| formula | space group | system | theory | remark | result |
|---|---|---|---|---|---|
| gas-phase dissociative electron attachment e⁻ + InCpMe2 → InCpMe + CH3⁻ | - | - | r²SCAN-D4//ωB97X-D3(BJ) | not checked against measurements | thermodynamic threshold (T = 0 K) 2.35 eV |
| 4H-silicon carbide | P63mc | H at an interstitial site (H_i), 4H polytype, charge -1, C3v symmetry, local vibrational mode: the highest of 2 | HSE06 at r²SCAN's lattice | - | harmonic vibrational frequency (96-site supercell, single k-point) 1502 cm^-1 |
| amorphous HfO2 with 6.7 OH per nm² | - | ethanol adsorbed, 1.19 nm² cell, gas at 10 Pa | transition-state theory on optB88-vdW//r²SCAN+rVV10 | not checked against measurements; one patch of a glass that a learned potential made | log10(θ) at adsorption-desorption equilibrium for the intact molecule, 250 °C, reactions ignored -2.5 |
| gas-phase dissociative ionization e⁻ + Ir(MeCp)(CO)2 → Ir(CO)2 + MeCp⁺ + 2 e⁻ | - | - | PBE0-D3(BJ)//ωB97X-D3(BJ) | not checked against measurements; a ground state's spin is unsure | thermodynamic threshold (T = 0 K) 12.00 eV |
| α-Al2O3 (0001) (hydroxylated, bridging OH: 15.3 nm⁻²) | - | C atom (in C5H5Ru; bonded to H, 2 C and Ru; one of 5 alike) of the adsorbed product of the step O-H* + RuCp2 → O-Ru(C5H5)* + CpH, coverage 0.73 per nm² | HSE06 ΔSCF on r²SCAN+rVV10 geometries | its lab check passed, but had no case like this; the product may have lower forms | E_B(C 1s) (adsorbate-free surface E_vac = 0, calibrated to one experimental line) 288.80 eV |
| low-density a-InGaZnO4 (ρ = 5.24 g/cm³) | - | O atom (bonded to 3 In at 2.12 to 2.15 Å), defect-free, quenched sample 8 | DFT (r2SCAN) | such values missed their lab check; a learned potential made the glass; the sign means little, as η is near 1 | ¹⁷O quadrupole coupling constant (C_Q) 2.26 MHz; η_Q 0.97 |
| amorphous oxide with a metal composition of In:Ga:Zn = 4:2:3 | - | O atom (bonded to 4 In; 3.01 Å from the defect) at interstitial H (charge +1; as a hydroxyl; nearest metals Zn at 2.3 Å, Zn at 2.6 Å, Zn at 2.7 Å, In at 2.8 Å and In at 2.8 Å) | DFT (r2SCAN) | not checked against measurements; a learned potential made the glass; without the cell's charged background, about 0.2 eV higher per unit of positive charge; with the core hole its sign may differ | ΔE_B(O 1s, initial state) with respect to the pristine-film O average 0.77 eV; initial-state oxygen 1s core-electron binding energy minus that of the same atom without the defect 0.05 eV |
| gaseous Si(SiH3)F2 | - | name: difluoro(silyl)silicon | ωB97M-V//ωB97X-D3(BJ) | - | proportion of Si 3p character in the extra electron's orbital in the optimised anion structure 55 %; proportion of Si 3s character in the extra electron's orbital in the optimised anion structure 24 %; proportion of F 2p character in the extra electron's orbital in the optimised anion structure 10 %; proportion of H 1s character in the extra electron's orbital in the optimised anion structure 5 %; portion of the geometry-optimised anion's extra-electron orbital falling outside the shells occupied in the free atoms 5 %; rms radius of the anion orbital holding the extra electron after geometry relaxation 2.0 Å |
| O⁺ fragment ion production via e⁻ + Zr(O)H2 → ZrH2 + O⁺ + 2e⁻ in the gas phase | - | - | r²SCAN-D4//ωB97X-D3(BJ) | not checked against measurements | thermodynamic threshold (T = 0 K) 21.54 eV |
| Si(100)-(2×1) with mixed OH/H termination, one OH and one H on every dimer, all OH on a common side of the row | - | etch step (*Si)2(*SiH)Si(OH) + HCl(g) → (*Si)2SiCl(OH) + *SiH2 (HCl breaking the Si-Si dimer bond), 1.18 nm² cell | transition-state theory on rev-vdW-DF2//r²SCAN+rVV10 | r2SCAN+rVV10 missed its lab check on barriers | log10 of the rate in s⁻¹ at which a free site reacts over the barrier with the gas at 1 Torr, 25 °C -4.7; log10 of the rate in s⁻¹ at which a free site reacts over the barrier with the gas at 1 Torr, 250 °C -1.6; log10 of the rate in s⁻¹ at which a free site reacts over the barrier with the gas at 1 Torr, 600 °C 0.1; log10 of the rate constant (s⁻¹) from the adsorbed state at 25 °C -2.4; log10 of the rate constant (s⁻¹) from the adsorbed state at 250 °C 4.1; log10 of the rate constant (s⁻¹) from the adsorbed state at 600 °C 7.6 |
| step in which adsorbed CNC(CH3)NC and adsorbed O react to give adsorbed CNC(CH2)NC and adsorbed OH on Rh(111) | - | - | rev-vdW-DF2 | - | C–H distance in the transition state, breaking bond 1.50 Å; transition-state H–O distance for the bond being formed 1.17 Å; magnitude of the imaginary frequency at the transition state in the rigid-slab approximation 1169 cm^-1; q_Bader(ads) at the TS -1.17 e; change in forward activation energy on including zero-point energy -0.16 eV |
| gaseous BH2(SiH3) | - | name: (silyl)borane | binary-encounter-Bethe (BEB) theory on Hartree-Fock orbitals with an ωB97M-V threshold | not checked against measurements | Maxwellian EII rate coefficient at kT_e = 2 eV 1.4e-16 m³/s; Maxwellian EII rate coefficient at kT_e = 3 eV 1.4e-15 m³/s; Maxwellian EII rate coefficient at kT_e = 5 eV 1e-14 m³/s; Maxwellian EII rate coefficient at kT_e = 10 eV 5.4e-14 m³/s |
| carbon | Fd-3m | As–vacancy complex (As_C–V_C), charge 0, spin 1/2, about C2h symmetry, nucleus: C with 4 C at 1.54 to 1.56 Å, 1.54 Å from the atom with the most spin, mean of 4 alike | PBEsol on HSE06 geometries | - | ¹³C isotropic hyperfine parameter a_iso -3.86 MHz; dipolar ¹³C hyperfine coupling constant T (A∥ = a_iso + 2T) 0.74 MHz; integrated spin magnetization in the atom's Voronoi volume 0.003 electrons |
| one Ru dopant at a first-layer Pt lattice site of the Pt(111) slab | - | - | RPBE on rescaled rev-vdW-DF2 geometries | the same calculation in rev-vdW-DF2 missed its lab check on pure metals | substitutional energy of Ru at the Pt site (μ_Ru and μ_Pt from the pure solids) 0.69 eV; seg. energy (ref. like site at depth 4.6 Å, negative favors this site) 0.69 eV |
| amorphous silicon oxyfluoride (SiOF) whose F atomic fraction is 7% (represented by Si36F8O68) | - | reaction Si-F + H2O → Si-OH + HF of one molecule with one Si-F bond, at one 1.58 Å bond picked as typical, with the attacked Si bonded to F at 1.58, O at 1.60, O at 1.61 and O at 1.61 Å, and the leaving F to 1 Si, in the product | r²SCAN+rVV10 | the glass is a bond-switching model | internuclear distance r between the attacked silicon and the oxygen of the attacking molecule 1.61 Å |
| acid–base equilibrium [MoO2(H2O)4]²⁺ ⇌ H⁺ + [MoO2(OH)(H2O)3]⁺ in aqueous medium | - | - | PBE0-D3(BJ)/SMD//B3LYP-D4 with 12 explicit outer waters | the same calculation in ωB97M-V/SMD missed its lab check; the method's mean absolute error on like measurements is 2.2 log units | pKa value at 25 °C -3.6 |
| a free-standing (001) film of 6 cation layers cut from β (C2/m) Ga2O3 | - | indexed on a 12.2 × 3.0 × 5.8 Å cell, 2×1 cell, with 1 × (3 O replaced by 2 N) on each face per 37 Å² cell | r²SCAN+rVV10 | not checked against measurements | cation interlayer relaxation Δd_1,2 vs. bulk (counted from the surface inward, top and bottom averaged) -2.4 %; cation interlayer relaxation Δd_2,3 vs. bulk (counted from the surface inward, top and bottom averaged) 0.9 %; cation interlayer relaxation Δd_3,4 vs. bulk (counted from the surface inward, top and bottom averaged) 0.6 % |
| rock-salt-structured MgO with Mg-site Ca substitution (4 in 16 f.u.) | - | one quasi-random cell, stress-free, space group P1 | r²SCAN+rVV10 | not checked against measurements | normalized projection of the VBM onto O atoms 0.97; normalised weight w_O at the conduction band edge 0.40; normalised weight w_Mg at the conduction band edge 0.39; normalised weight w_Ca at the conduction band edge 0.21 |
| amorphous oxide with a metal composition of In:Ga:Zn = 3:1:2 | - | In atom (neighbours O at 2.12, 2.14, 2.17, 2.19, 2.25 and 2.36 Å; nearest metal Zn at 3.02 Å; 3.52 Å from the defect) at interstitial H (charge 0; as H on metal; nearest metals Zn at 1.7 Å, Zn at 1.9 Å, In at 2.7 Å, Ga at 3.1 Å and In at 3.3 Å) | HSE06 on r²SCAN geometries | a learned potential made the glass; the structure isn't a minimum in HSE06; this method's Ga and In couplings were 30 to 70% too small in two measured radicals; the isotropic part lacks core polarization; this form is never the stable one in HSE06 | ¹¹⁵In Fermi contact hyperfine coupling -26.2 MHz; ¹¹⁵In hyperfine coupling tensor principal component (smallest in magnitude) -25.7 MHz; principal value of A(¹¹⁵In) with the second-largest magnitude -26.1 MHz; principal value of A(¹¹⁵In) with the largest magnitude -26.7 MHz |
| aqueous [Pt(C2H4NO2)(H2O)2]⁺ | - | square planar, singlet, ligand bound by 1 amine N and 1 carboxyl O; ligand, in any protonation state: glycinate | ωB97M-V/SMD//B3LYP-D4 with no outer waters | - | Pt charge in Knizia's intrinsic atomic orbital scheme 0.87 e; intrinsic atomic orbital charge on the glycinate ligand -0.30 e; mean IAO partial charge on the H₂O ligands 0.21 e; most positive IAO partial charge among the hydrogen atoms 0.453 e |
| the gas-phase reaction SiI2(CH3)2 → SiI(CH3)2 + I | - | - | RPBE//PBE0-D3(BJ) | - | ΔH_r(T = 298 K) 272.4 kJ/mol |
| rutile SnO2 | P42/mnm | Cl on O's site | r²SCAN with HSE06 band edges | a further charge may be stable; this method missed its lab check | q_max (stable charge states) 1 e; minimum stable charge state 0.00 e |
| aluminum antimonide | F-43m | substitutional S on the Sb site at the (111) intrinsic stacking fault, charge +1 | HSE06 on r²SCAN geometries (VASP) | not checked against measurements; uncertain by about 0.005 eV from the potential step across the fault | dopant segregation energy at the site closest to the fault plane, taken from the side of the polar fault with the lower dopant energy, negative values meaning segregation is favored 0.004 eV |
| O vacancy in the vicinity of the a-InGaZnO4/a-SiO2 interface | - | 0.8 Å into the amorphous InGaZnO4 from interface 1, at a site bonded to 1 Ga + 1 In + 1 Si | TASK | one site in one model; a metastable level in HSE06; the glass itself may hold the carrier; the same calculation in HSE06 missed its lab check | +1/0 trap level above the valence band edge of amorphous InGaZnO4 1.60 eV |